Calculated properties

W3V2CN4 (space group Amm2), phosphorus substitutional on nitrogen (site 3 of 4), 1/20 substitution | DFT-PBEsol | density of states within about 0.4 eV of the Fermi level 0.370 states/eV per atom
Ca2MgZn3 (space group P63/mmc), Cu substituting for Mg, 1 in 6 | DFT (LDA) | density of states within about 0.4 eV of the Fermi level 0.544 states/eV per atom
1T-HfTe2 (space group P-3m1), Pd substituting for Hf, 1 in 9 | rVV10 | density of states within about 0.4 eV of the Fermi level 0.371 states/eV per atom
Ir2Nb5Ta (space group P-4m2), neutral iridium on the tantalum site, 32-atom host supercell | DFT-PBEsol | density of states within about 0.4 eV of the Fermi level 0.776 states/eV per atom
Zn2Pd9Ta (space group P4/mmm), neutral vacant zinc site, 48-atom host supercell | DFT-r2SCAN | density of states within about 0.4 eV of the Fermi level 0.721 states/eV per atom
Ta2Si (ditantalum silicide) (space group I4/mcm) | MS-PBEl | density of states within about 0.4 eV of the Fermi level 0.576 states/eV per atom
Ni3IrY2 (space group R-3m), gold substitutional on iridium, 1/4 substitution | DFT-HSE06 | density of states within about 0.4 eV of the Fermi level 0.516 states/eV per atom
Mn3Cr3Te8 (space group R-3m), phosphorus substitutional on tellurium (next to 3 Cr and 1 Mn), 1/16 substitution | DFT-r2SCAN | density of states within about 0.4 eV of the Fermi level 0.232 states/eV per atom | spin polarisation near the Fermi level 99.15 % | net spin moment of the cell 45 μB | largest spin moment on one atom 4.381 μB
MgY6Ru5 (space group C2/m) | DFT-r2SCAN | density of states within about 0.4 eV of the Fermi level 0.582 states/eV per atom
Cr3Cu2SbS8 (space group R-3m), silver substitutional on copper, 1/4 substitution | DFT (LDA) | density of states within about 0.4 eV of the Fermi level 0.419 states/eV per atom | spin polarisation near the Fermi level 58.32 % | net spin moment of the cell 15.18 μB | largest spin moment on one atom 2.559 μB
Sc5Ge3 (space group P6_3/mcm), tantalum substitutional on germanium, 1/12 substitution | DFT (LDA) | density of states within about 0.4 eV of the Fermi level 0.777 states/eV per atom
CoIrSrSi2 (space group I-4m2) | MS1 | density of states within about 0.4 eV of the Fermi level 0.314 states/eV per atom